CaNiSe2 (Cmcm) was studied in HSE06, where its heat of formation equals -1.16 eV atom⁻¹. Within vdW-DF2, AgAuCuSbSe4 (I-4) is found to have a heat of formation of -0.03 eV atom⁻¹. Mg4S2SeTe (Cm) was studied in r²SCAN, where its heat of formation equals -1.40 eV atom⁻¹. Within LDA, Pb2ZnO2Cl2 (C2/m) is found to have a heat of formation of -1.42 eV atom⁻¹.